Simulation summary

Task: estimate the Boltzmann equation in PET-MAD, on a structure that the potential relaxed and DFT didn't result for La2ZnSiO6 [R-3, No. 148] (temperature: 300, grain: 20).
Answer: mean lattice thermal conductivity at 300 K by the Boltzmann equation in a learned potential 2.83 W/(m K), lattice thermal conductivity in its best direction at 300 K by the Boltzmann equation in a learned potential 3.47 W/(m K), lattice thermal conductivity in its worst direction at 300 K by the Boltzmann equation in a learned potential 2.51 W/(m K), ratio of the best direction's lattice thermal conductivity to the worst's at 300 K by the Boltzmann equation in a learned potential 1.38, mean lattice thermal conductivity with one isotope of each element at 300 K by the Boltzmann equation in a learned potential 2.85 W/(m K) and mean width of the phonons, as a share of their frequency, at 300 K by the Boltzmann equation in a learned potential 3.6 %

Task: estimate the Boltzmann equation in PET-MAD, on a structure that the potential relaxed and DFT didn't result for Cs2Cu2TiTe4 [C222, No. 21] (temperature: 300).
Answer: mean lattice thermal conductivity at 300 K by the Boltzmann equation in a learned potential 0.94 W/(m K), lattice thermal conductivity in its best direction at 300 K by the Boltzmann equation in a learned potential 1.13 W/(m K), lattice thermal conductivity in its worst direction at 300 K by the Boltzmann equation in a learned potential 0.67 W/(m K), ratio of the best direction's lattice thermal conductivity to the worst's at 300 K by the Boltzmann equation in a learned potential 1.70, mean lattice thermal conductivity with one isotope of each element at 300 K by the Boltzmann equation in a learned potential 0.95 W/(m K) and mean width of the phonons, as a share of their frequency, at 300 K by the Boltzmann equation in a learned potential 2.2 %